Simulation summary

Task: estimate the DFT-r2SCAN result for Cs3 K4 S4 Tl1 (space group Pm).
Answer: onset of strong absorption (10 per μm) 2.836 eV, reflectance at 589 nm 15.31 %, refractive index at 589 nm 2.286, extinction coefficient at 589 nm 0.000, refractive index at 193 nm 1.521 and extinction coefficient at 193 nm 1.044

Q: What does DFT-PBEsol give for a neutral Fe-on-Ca antisite in CaFeTaO5 (space group C2/c) (32-atom cell)?
A: The onset of strong absorption (10 per μm) is 2.330 eV, the reflectance at 589 nm is 21.06 %, the refractive index at 589 nm is 2.649, the extinction coefficient at 589 nm is 0.328, the refractive index at 193 nm is 1.704 and the extinction coefficient at 193 nm is 1.183.